Simulation summary

HfSiO₄ (hafnium silicate) (I4₁/amd, #141), F–P defect pair (F_O–P_Si), charge +1, spin 1/2, about Cs symmetry, nucleus: Hf with 7 O at 2.09 to 2.26 Å and 1 F at 2.22 Å, 3.52 Å from the atom with the most spin | HSE06 (remark: this charge is never the stable one; the isotropic part lacks core polarization) | hafnium-177 hyperfine interaction tensor eigenvalue closest to zero 14.6 MHz | ¹⁷⁷Hf A-tensor eigenvalue of intermediate magnitude 14.7 MHz | largest-magnitude principal value of the ¹⁷⁷Hf hyperfine tensor 19.5 MHz
oxidation of the Ge-H bond of GeH(SiH₃)₂-H (SiGe cluster model) by peracetic acid(aq) with HF(aq), concerted oxidation pathway, 3 extra explicit waters, 1 mol L⁻¹ pre-associated etchant | r2SCAN-D4/SMD//B3LYP-D4 (remark: this method missed its lab check) | ΔG of the reactant complex vs. separated reactants (25 °C) 27.5 kJ mol⁻¹ | free energy barrier from the separated reactants at 25 °C for forming Ge–O and H–O bonds and breaking Ge–H and O–O bonds with transfer of 2 H 66.2 kJ mol⁻¹ | G(product complex) − G(separated reactants) at 25 °C -331.4 kJ mol⁻¹
amorphous InGaZnO_x (In/Ga/Zn molar ratio 3/2/1), O atom (bonded to 3 In; to 2 In and 1 Ga without the defect; 3.46 Å from the defect) at an O vacancy (charge +2; the missing O was bonded to 1 In and 2 Ga; nearest metals Ga at 1.9 Å, Ga at 2.1 Å, In at 2.1 Å, In at 3.3 Å and Ga at 3.5 Å) | HSE06 on r2SCAN geometries (remark: such values missed their lab check; a learned potential made the glass; includes a lasting rearrangement of the glass) | C_Q(¹⁷O) 6.08 MHz
amorphous InGaZnO_x (In/Ga/Zn molar ratio 1/1/4), O atom (bonded to 2 In and 1 Ga; 3.29 Å from the defect) at an O vacancy holding one H (charge -1; as H on metal; the missing O was bonded to 1 In and 3 Zn; nearest metals Zn at 1.7 Å, Zn at 1.9 Å, Zn at 2.0 Å, In at 2.4 Å and Zn at 3.6 Å) | LAK on r2SCAN geometries (remark: such values missed their lab check; a learned potential made the glass; it may ionize in a larger cell; metals trap two of the electrons, and in HSE06 such forms are almost never as stable as charge +1; includes a lasting rearrangement of the glass) | C_Q(¹⁷O) 3.65 MHz
ferroelectric Pca2_1 Hf₀.₅Zr₀.₅O₂(001) film sandwiched between W(110) electrodes under short-circuit conditions, d = 8 cation planes, ordered, bcc W strained to the film, ideal abrupt interfaces, one domain, P counted from cubic fluorite, top interface with V in place of all outermost cations and 1/2 extra O per outermost cation, polarized away from the top interface | LDA on r2SCAN+rVV10 geometries (remark: not checked against measurements; sensitive to spin) | out-of-plane electric field E_film (negative if opposed to the polarization P) -0.4 MV/cm
dangling bond on a silicon atom with two Si and one O nearest neighbors, in the vicinity of the HfO₂/Si(001) interface, 0.4 Å into the Si from interface 1, the upper (001) face of Si against HfO2, total charge 0, reaction: Si-F + H2O → Si-OH + HF | r2SCAN + harmonic transition-state theory (remark: one path at one site in one model; an end point may not be fully relaxed; more than one step, with one saddle converged; only H's modes are counted; no tunnelling; not checked against measurements) | KIE (kH/kD) of the forward reaction at 125 °C 1.9 | KIE (kH/kD) of the forward reaction at 400 °C 1.6
Ti (titanium) (P6₃/mmc, #194), Co_Ti at the unstable stacking fault along the 1/3[1̄21̄0] slip path on (101̄0) | r2SCAN (remark: this method probably overstates the magnetism) | d_min(Co–X) at the site nearest the fault plane, X = any neighboring atom 2.46 Å | dNN(Co) far from the fault 2.604 Å
initially bare Ta(110), after adsorbing 13.0 Cl per nm², reaction 1/2 Cl2(g) → Cl(surface), 0.92 nm² cell | rev-vdW-DF2//r2SCAN+rVV10 (remark: r2SCAN+rVV10 missed its lab check) | cumulative average reaction energy up to this coverage, starting from zero -2.61 eV | coverage-averaged reaction energy, 9.8 nm⁻² → this coverage -1.28 eV